Computed values

According to r2SCAN+rVV10, the (010) face of Ag2MnCr2S6 (space group C2/m) (5.1 Å thick film) (remark: doubtful: it includes the strain energy of another functional's geometry) has an E_surf of 1.00 J/m2.
According to r2SCAN+rVV10, the (110) face of TiTaFeCo (space group F-43m) (6.3 Å thick film) (remark: doubtful) has an E_surf of 2.84 J/m2.
According to MS-B86bl, the (010) surface of InGaPSb (space group Cm) (8.5 Å film) (remark: doubtful: it includes the strain energy of another functional's geometry) has an E_surf of 0.39 J/m2.
According to DFT-HSE06, the (10-10) face of Pd3Au3Ga2 (space group P-62m) (6.1 Å thick film) (remark: doubtful: it includes the strain energy of another functional's geometry) has an E_surf of 1.12 J/m2.
At the PET-OMAD-S (machine-learned potential) level, the (001) surface of PtAu4Ag4 (space group I4/mmm) (8.2 Å film) shows an E_surf of 1.25 J/m2.
At the DFT-PBEsol level, the (100) face of Ga2AlAs3 (space group C2) (18.0 Å thick film) shows an E_surf of 0.77 J/m2.
According to DFT-HSE06, the (100) face of Rb5H3Cl2 (space group C2/m) (6.2 Å thick film) has an E_surf of 0.27 J/m2.
At the DFT (LDA) level, the (101) face of CaCu4Zn4 (space group I4/m) (15.1 Å thick film) (remark: doubtful: it includes the strain energy of another functional's geometry) shows an E_surf of 1.41 J/m2.
At the DFT (LDA) level, the (101) face of Hf4FeSi (space group P4/mcc) (8.2 Å thick film) (remark: doubtful: it includes the strain energy of another functional's geometry) shows an E_surf of 2.40 J/m2.
At the DFT-r2SCAN level, the (11-20) surface of BaSrF2 (space group R-3m) (11.0 Å film) shows an E_surf of 0.41 J/m2.
At the BLYP level, the (101) face of cobalt digermanide (space group I4/mcm) (9.4 Å thick film) (remark: doubtful: it includes the strain energy of another functional's geometry) shows an E_surf of 0.33 J/m2.
According to DFT-PBEsol, the (100) face of Y3Pd (space group Pnma) (3.5 Å thick film) has an E_surf of 1.29 J/m2.
At the r2SCAN+SOC level, the (100) surface of In2AlAs2Sb (space group I-4m2) (4.3 Å film) (remark: doubtful: it includes the strain energy of another functional's geometry) shows an E_surf of 0.48 J/m2.
According to vdW-DF2, the (100) face of LaSc2Ga4 (space group Immm) (10.2 Å thick film) (remark: doubtful: it includes the strain energy of another functional's geometry) has an E_surf of 1.01 J/m2.
At the DFT-r2SCAN level, the (010) face of Zr5NbC6 (space group C2/m) (9.8 Å thick film) shows an E_surf of 3.31 J/m2.
At the r2SCAN+D3(BJ) level, the (100) surface of Rb4OBr2 (space group I4/mmm) (13.5 Å film) (remark: doubtful: it includes the strain energy of another functional's geometry) shows an E_surf of 0.23 J/m2.
At the DFT-r2SCAN level, the (100) face of Hf3C2O (space group C2/m) (9.7 Å thick film) shows an E_surf of 2.70 J/m2.
According to vdW-DF-cx, the (001) face of Ni2HfSi (space group Pmma) (18.1 Å thick film) (remark: doubtful: it includes the strain energy of another functional's geometry) has an E_surf of 3.07 J/m2.
At the MACE-MPA-0 (machine-learned potential) level, the (11-20) face of LaCrAs2 (space group R-3m) (6.0 Å thick film) shows an E_surf of 0.95 J/m2.
According to DFT-HSE06, the (101) face of ZrMoN (space group P4/nmm) (11.8 Å thick film) (remark: doubtful: it includes the strain energy of another functional's geometry) has an E_surf of 3.44 J/m2.
According to DFT-r2SCAN, the (010) surface of CuHgO2 (space group C2/m) (4.5 Å film) has an E_surf of 1.39 J/m2.
At the vdW-DF level, the (10-10) face of In2GaN3 (space group P-3m1) (8.3 Å thick film) (remark: doubtful: it includes the strain energy of another functional's geometry) shows an E_surf of 1.65 J/m2.
At the DFT-PBEsol level, the (100) face of tungsten digermanide (space group Pnma) (9.5 Å thick film) shows an E_surf of 2.06 J/m2.
At the DFT-HSE06 level, the (110) face of Sc3RhNi2 (space group P4/mmm) (8.9 Å thick film) (remark: doubtful: it includes the strain energy of another functional's geometry) shows an E_surf of 1.47 J/m2.
At the HSE03 level, the (11-20) face of RbAlPH (space group P63mc) (9.9 Å thick film) (remark: doubtful: it includes the strain energy of another functional's geometry) shows an E_surf of 0.48 J/m2.
According to vdW-DF3-opt1, the (110) surface of WMoGe4 (space group P4/mmm) (11.7 Å film) (remark: doubtful: it includes the strain energy of another functional's geometry) has an E_surf of 1.98 J/m2.
At the HSEsol level, the (10-10) face of Cu11Al (space group P-62m) (3.8 Å thick film) (remark: doubtful: it includes the strain energy of another functional's geometry) shows an E_surf of 1.75 J/m2.
According to DFT-PBEsol, the (10-10) face of Y3AuAl3Ge2 (space group P-62m) (18.1 Å thick film) has an E_surf of 1.15 J/m2.
According to PET-OMat-S (machine-learned potential), the (11-20) face of VCo2Si3 (space group R3m) (3.7 Å thick film) has an E_surf of 1.98 J/m2.
According to DFT-r2SCAN, the (110) face of Heusler MnRh2Al (8.4 Å thick film) has an E_surf of 2.15 J/m2.
At the DFT-PBEsol level, the (010) face of HgZnS2 (space group Pna21) (11.9 Å thick film) shows an E_surf of 0.33 J/m2.
At the DFT-r2SCAN level, the (110) face of PtPd5Ag4 (space group P4/mmm) (7.9 Å thick film) shows an E_surf of 1.44 J/m2.